Simulation summary

With HSE06, we obtain for AlCu2Ba (R-3m) a calculated band-gap energy of 0.00 eV.
With HISS, we obtain for the (101) surface of Ru5TaTi4 (P4/mmm) (12.0 Å thin film) a calculated band-gap energy of 0.00 eV.